DFT results

| Formula | Space group | Functional | Mean atomic volume [Å3/atom] |
|---|---|---|---|
| Sc4IrGa3 | P4/mmm, No. 123 | r2SCAN meta-GGA | 18.1 |
| VNiPt2 | I4/mmm, No. 139 | r2SCAN meta-GGA | 13.5 |
| SrPbMo2O8 | I-4m2, No. 119 | r2SCAN meta-GGA | 17.0 |
| Tl2InBr3 | R-3c, No. 167 | r²SCAN+rVV10 | 35.3 |
| CaPbSn2Cl8 | P-1, No. 2 | r²SCAN+rVV10 | 29.3 |
| (NH4)2(N2H6)(SO4)2 | P-1 | r²SCAN+rVV10 | 7.9 |
| Rb3LaCe2Te6 | C2/m | r²SCAN+rVV10 | 40.0 |
| GaGeSb | R-3m | r²SCAN+rVV10 | 26.6 |
| CoPa6Br15 | Im-3m, No. 229 | r²SCAN+U+rVV10 | 32.9 |
| FrP2IO8 | C2/m, No. 12 | r2SCAN meta-GGA | 17.0 |
| LiSrAuS2 | P2/c, No. 13 | r2SCAN meta-GGA | 22.8 |
| NaLiTa2S4 | P-3m1, No. 164 | r2SCAN meta-GGA | 16.7 |
| C12H11ClN2O3 | P2_1, No. 4 | r²SCAN+rVV10 | 9.8 |
| Y6Sb2Te3S | C2/m | r²SCAN+rVV10 | 27.9 |
| LaY3Ga4 | P4/mmm | r2SCAN meta-GGA | 23.7 |
| La3Cu2Al2 | Immm, No. 71 | r2SCAN meta-GGA | 24.9 |
| BaRhBiSb | Cmcm | r²SCAN+rVV10 | 28.3 |
| Ag6Au3Sn | P2_1/m, No. 11 | r2SCAN meta-GGA | 18.0 |
| LiAgUCl6 | P-31c, No. 163 | r²SCAN+U | 25.4 |
| DyTl3 | Pm-3m, No. 221 | r2SCAN meta-GGA | 26.2 |
| TlFeTiS3 | P-1 | r2SCAN meta-GGA | 21.2 |
| DyTmCu2O4 | P-3m1, No. 164 | r2SCAN meta-GGA | 14.9 |
| Ra(BF4)2 | C2/m, No. 12 | r2SCAN meta-GGA | 13.3 |
| C13H11N | P2_1, No. 4 | r²SCAN+rVV10 | 8.7 |